Calculated properties

Crystal & Symmetry & System & Theory & Remark & Mean electron mass [m_e] \\
\hline
C$_{54}$H$_{58}$Sn$_{2}$ & P-1 & - & HSE06+D3(BJ) & doubtful & 1.26 \\
MgBe2Zn2S5 & R3m & -3% biaxial strain in the (10-10) plane & GAM & doubtful & 0.31 \\